Calculated properties

crystal; space group; system; functional; remark; mean atomic volume [Å^3/atom]
orthorhombic GaAlNP; #31; -; HSE06 hybrid DFT; -; 15
trigonal ordered AlP₀.₅Sb₀.₅; #156; at p = 1 GPa; PET-MAD-S 1.6 (machine-learned potential); -; 24
LaAuSn; P63mc; -; r2SCAN meta-GGA; -; 26
hexagonal SrMgGa₄; #187; -; AM05; -; 21
tetragonal BaSrCa₂Pt; #123; -; PET-OMat-S (machine-learned potential); -; 41
La4Ga2SiGe5; C2; -; SevenNet-0 (machine-learned potential); doubtful: it relaxed to a cell whose proportions differ from the given one's by over 8%; 24
trigonal Al₂BP₃; #156; (0001)-plane biaxial strain: -0.5%; vdW-DF-cx; -; 17
Al4PAs2Sb; R3m; -; PET-MAD-S 1.6 (machine-learned potential); -; 24
tetragonal CaZn₂In; #123; -; MS2; -; 21
rhombohedral KInCl₃; #146; -; DFT (PBEsol); -; 31
InAl3P2Sb2; R3m; +1.5% biaxial strain in the (0001) plane; PET-OMat-S (machine-learned potential); -; 27
Ca2AgIn; P4/mmm; -; DFT-LDA; -; 24